{"compound": "AlN", "system": "(10-10) film, about 14 Å thick, with In for the outermost Al", "method": "GGA-PBE", "mean NN distance [Å]": 1.906, "out-of-plane distance between the outermost atoms [Å]": 12.11, "nearest-neighbour distance from a substitution site to the rest of the slab [Å]": 2.089}
{"compound": "LiAg", "system": "(110)-oriented film, approx. thickness 11 Å, Y instead of the outermost Li", "method": "GGA-PBE", "mean NN distance [Å]": 2.745, "out-of-plane distance between the outermost atoms [Å]": 10.57, "nearest-neighbour distance from a substitution site to the rest of the slab [Å]": 2.926}
{"compound": "CoNiGeSi (110)", "space_group": "Pmm2", "system": "9.0 Å thick", "method": "GGA-PBE", "mean NN distance [Å]": 2.343, "film thickness t from the outermost nuclear positions [Å]": 6.927, "minimum nearest-neighbour distance [Å]": 2.242}
{"compound": "PdAu (110)", "space_group": "P4/nmm", "system": "8.1 Å thick", "method": "GGA-PBE", "mean NN distance [Å]": 2.790, "film thickness t from the outermost nuclear positions [Å]": 6.159, "minimum nearest-neighbour distance [Å]": 2.758}